| compound | space group | method | net magnetization [μ_B/atom] |
|---|---|---|---|
| Sc2WO6 | P212121 | DFT (r2SCAN) | 0.00 |
| Cs₄ZnGe₃Cl₁₂ | #160 | r²SCAN+rVV10 | 0.00 |
| TlRhTe₂ | #164 | r²SCAN+rVV10 | 0.00 |
| Li₃Bi₂ScS₆ | #164 | DFT (r2SCAN) | 0.00 |
| TlSe₃Cl | #13 | r²SCAN+rVV10 | 0.00 |
| Rh₃PbBi₂ | #191 | DFT (r2SCAN) | 0.00 |
| Rb₂KAlCl₆ | #225 | r²SCAN+rVV10 | 0.00 |
| ScZrF₇ | #38 | DFT (r2SCAN) | 0.00 |
| Sr₃O(O₂)₂ | #71 | DFT (r2SCAN) | 0.00 |
| YOTeI | #129 | r²SCAN+rVV10 | 0.00 |
| PtSe2 | R-3m | r²SCAN+D4 | 0.00 |
| CsTaB₆O₁₂ | #163 | r²SCAN+rVV10 | 0.00 |